Y2MoRu3 [R-3m] / r²SCAN+rVV10 (remark: the magnetic order is undecided) / largest atomic moment 0.30 μB / magnetisation 0.08 T / size of the spin polarisation at Fermi level 8 % / lead of parallel spins over the best other order 0.0 meV per magnetic atom
Rh16HfW7O48 [Fmmm] / r2SCAN (remark: the magnetic order is undecided) / largest atomic moment 0.12 μB / magnetisation 0.03 T
Ti4CO [Imma, no. 74] / r2SCAN (remark: the magnetic order is undecided) / largest atomic moment 0.12 μB / magnetisation 0.12 T / size of the spin polarisation at Fermi level 2 % / lead of parallel spins over the best other order 3 meV per magnetic atom
Fe2ScSe4 [P-1, no. 2] / r2SCAN / largest atomic moment 3.50 μB / magnetisation 0.00 T / lead of parallel spins over the best other order -117 meV per magnetic atom
GdCuSb2 [P4/nmm] / r2SCAN / largest atomic moment 7.08 μB / magnetisation 0.00 T / size of the spin polarisation at Fermi level 0.00 % / lead of parallel spins over the best other order -4 meV per magnetic atom
Li2AgF4 [C2/c, no. 15] / r2SCAN / largest atomic moment 0.57 μB / magnetisation 0.00 T / lead of parallel spins over the best other order -3 meV per magnetic atom
Sr15MnGe16O48 [Cm] / r2SCAN (remark: the magnetic order is undecided) / largest atomic moment 4.31 μB / magnetisation 0.07 T / lead of parallel spins over the best other order 0.0 meV per magnetic atom
NdCrO3 [Pnma, no. 62] / r2SCAN (remark: 4f moments left out) / largest atomic moment 2.34 μB / magnetisation 0.00 T / lead of parallel spins over the best other order -58 meV per magnetic atom [measured: ordered moment = 2.55 μB (for Cr, 4.2 K)]